First-principles data

DD-RSH-CAM with spin-orbit coupling gives Ge2LiN3 (space group Cc) a computed smallest vertical gap relative to the band gap Eg, both from DD-RSH-CAM of 0.00 eV.

DD-RSH-CAM with spin-orbit coupling predicts that NaTl2LuF6 (space group Fm-3m) has a computed smallest vertical gap relative to the band gap Eg, both from DD-RSH-CAM of 0.00 eV.

DD-RSH-CAM with spin-orbit coupling predicts that Al3GaP4 (space group P2_1) has a computed smallest vertical gap relative to the band gap Eg, both from DD-RSH-CAM of 0.00 eV.

DD-RSH-CAM with spin-orbit coupling predicts that β-BiKS2 has a computed smallest vertical gap relative to the band gap Eg, both from DD-RSH-CAM of 0.32 eV.

DD-RSH-CAM predicts that Al2H8Mg (space group P2) has a computed smallest vertical gap relative to the band gap Eg, both from DD-RSH-CAM of 0.38 eV.

DD-RSH-CAM with spin-orbit coupling gives Ag2CaGeS4 (space group Pmn2_1) a computed smallest vertical gap relative to the band gap Eg, both from DD-RSH-CAM of 0.10 eV.

DD-RSH-CAM with spin-orbit coupling gives F6SiSr (space group F-43m) a computed smallest vertical gap relative to the band gap Eg, both from DD-RSH-CAM of 0.00 eV.

DD-RSH-CAM with spin-orbit coupling gives Ag2S (space group Cmcm) a computed smallest vertical gap relative to the band gap Eg, both from DD-RSH-CAM of 0.44 eV.

DD-RSH-CAM with spin-orbit coupling gives As4OS3·H2O (space group P1) a computed smallest vertical gap relative to the band gap Eg, both from DD-RSH-CAM of 0.84 eV.

DD-RSH-CAM with spin-orbit coupling gives orthorhombic GeN2Zn (space group Pna2_1) a computed smallest vertical gap relative to the band gap Eg, both from DD-RSH-CAM of 0.00 eV.

DD-RSH-CAM with spin-orbit coupling gives AlPSeZn (space group Pmn2_1) a computed smallest vertical gap relative to the band gap Eg, both from DD-RSH-CAM of 0.02 eV.

DD-RSH-CAM with spin-orbit coupling gives AlBBaO4 (space group Pna2_1) a computed smallest vertical gap relative to the band gap Eg, both from DD-RSH-CAM of 0.00 eV.